{"compound": "cubic trigermanium tetranitride (Ge3N4)", "space_group": "I-43d", "method": "PBEsol", "calculated widest band gap in the vicinity of the Fermi level [eV]": 1.891, "calculated highest occupied to lowest unoccupied eigenvalue gap [eV]": 1.891}
{"compound": "diantimony triselenide (Sb2Se3)", "system": "neutral Sb-on-Se antisite defect (3-fold site) in a sheet, calculated in a cell of 35 atoms", "method": "r2SCAN", "remark": "doubtful", "vacuum work function [eV]": 5.32}
{"compound": "PdNiGeSi", "space_group": "Pmc21", "method": "MACE-MPA-0 (machine-learned potential)", "Hill shear modulus [GPa]": 57.82, "aggregate Young's modulus Y (VRH) [GPa]": 151.2}
{"compound": "Zn2GaAl3O8", "space_group": "R-3m", "method": "PBE+D3", "calculated bandgap [eV]": 3.42}